{"compound": "hexagonal N1 V1", "space_group": "No. 194", "system": "under biaxial strain of -1% in the (0001) plane", "method": "PBEsol", "lowest optical phonon at the zone centre (negative if imaginary) [cm⁻¹]": 268.3}
{"compound": "orthorhombic Se2 Si1", "space_group": "No. 72", "system": "same cell size and shape as SiS2", "method": "PBE+D3(BJ)", "lowest optical phonon at the zone centre (negative if imaginary) [cm⁻¹]": 80.29}
{"compound": "rhombohedral S1 Se1 Sn2", "space_group": "No. 166", "system": "pressure: 0.5 GPa", "method": "PBEsol", "lowest optical phonon at the zone centre (negative if imaginary) [cm⁻¹]": 44.72}
{"compound": "InAlSb2", "space_group": "P-4m2", "system": "-2.25% biaxial strain in the (001) plane", "method": "PBEsol", "lowest optical phonon at the zone centre (negative if imaginary) [cm⁻¹]": 43.79}